DFT results

r2SCAN meta-GGA run on InAg₆Sr₂ in P3̄m1, no. 164, (101̄0) face, slab thickness = 15.9 Å finished: work function = 2.8 eV